Calculated properties

Q: What does PBE give for a (0001) slab of β-Sn3N4 (P63/m) (film thickness 5.2 Å)?
A: The electron affinity is 5.55 eV.

Q: What does r²SCAN give for HfNi4AsP (Cmmm)?
A: The formation energy is -0.66 eV per atom.